Computed values

Ge2Si (space group No. 156), neutral V(Si) center (site 2 of 2), cell size N_atoms = 24 by r2SCAN => avg. 1NN radial relaxation around the defect (+ outward, − inward) -0.089 Å, maximum host-atom displacement 0.343 Å
alpha-Ta2C (space group P-3m1), (11-20) surface, 4.6 Å film by PBEsol => nearest-neighbor distance averaged over all atoms 2.099 Å, slab thickness between the outermost nuclei 3.006 Å, minimum distance between any two atoms 2.070 Å